Simulation summary

- iridium bismuth selenide (IrBiSe) (P2$_1$3, No. 198): PET-MAD-S 1.6 (machine-learned potential) volume 21.3 Å³/atom
- SrMgGe3 (Cmcm), (001) surface, 8.1 Å film: DFT-r2SCAN density of states within about 0.2 eV of the Fermi level 0.285 states/eV per atom
- potassium peroxide (Cmce, No. 64), (110) surface plane, 4.8 Å thick: HISS calculated band gap 2.96 eV
- Rh$_7$Co$_2$ intermetallic (P$\bar{3}$1m, No. 162), (10$\bar{1}$0) surface plane, 7.9 Å thick: DFT-PBEsol (remark: not the ground state) work function 4.55 eV
- ZrInSb2 (Amm2): DFT-HSE06 calculated band gap 0.00 eV
- iron vanadium oxide (FeV$_2$O$_4$) (Fd$\bar{3}$m, No. 227), Au atom occupying a Fe lattice site (Au$_\text{Fe}$), 1 of 4 replaced: DFT-r2SCAN density of states within about 0.4 eV of the Fermi level 0.473 states/eV per atom, spin polarisation near the Fermi level 99.99 %, net spin moment of the cell 3 μB, largest spin moment on one atom 3.651 μB
- Pt$_2$Au$_4$GaSn$_5$ intermetallic (P1, No. 1), widely separated impurity pair: r²SCAN+SOC density of states within about 0.4 eV of the Fermi level 0.365 states/eV per atom
- PbSnPo$_2$ (R$\bar{3}$m, No. 166): DFT-HSE06 formation energy -0.25 eV/atom
- ZrGeO4 (I41/a), Zn substituting for Ge, 1 in 4: DFT-HSE06 calculated widest gap near the Fermi level 4.365 eV, calculated gap between filled and empty levels 0.133 eV, net spin moment of the cell 2 μB, largest spin moment on one atom 0.554 μB
- FrK2NbO4 (I-42m): DFT-PBEsol hole mass (harmonic mean over directions) 2.651 m_e, shear modulus (Hill average) 10.56 GPa, Young's modulus (Hill average) 28.55 GPa, elastic constant C11 67.34 GPa, elastic constant C12 18.36 GPa, elastic constant C13 24.89 GPa
- RhPCl$_2$ (P3m1, No. 156), 2D sheet, 2L: r²SCAN+D3(BJ) (remark: doubtful) electron affinity 5.99 eV
- pyrite-type zinc peroxide, Pd atom occupying a Zn lattice site (Pd$_\text{Zn}$), 1 of 16 replaced: DFT-HSE06 lattice constant a 4.901 Å, mean distance from the doped site to its 6 nearest neighbours 2.196 Å, change in volume per atom 0.982 %
- Ag$_3$GaAl$_2$ intermetallic (Pmmn, No. 59): DFT-r2SCAN lattice constant a 4.728 Å, lattice constant b 8.769 Å, lattice constant c 4.777 Å, density 7.500 g/cm³, mean distance to the nearest neighbour 2.751 Å, shortest distance between two atoms 2.734 Å
- titanium cobalt nickel silicide (TiCo$_2$NiSi$_2$) (Pmn2$_1$, No. 31), neutral vacant Co site (Va$_\text{Co}$) (4-fold site), pure-element reservoirs, 24-atom supercell: DFT-PBEsol formation energy 1.40 eV
- MgY$_3$Rh$_8$ intermetallic (Cm, No. 8), neutral vacant Y site (Va$_\text{Y}$) (next to 3 Mg, 12 Rh and 1 Y), 36-atom supercell: N12 density of states within about 0.4 eV of the Fermi level 0.881 states/eV per atom
- Ti4Cr3N7 (I4mm): DFT-r2SCAN (remark: not the ground state; doubtful: it includes the strain energy of another functional's geometry) formation energy -1.45 eV/atom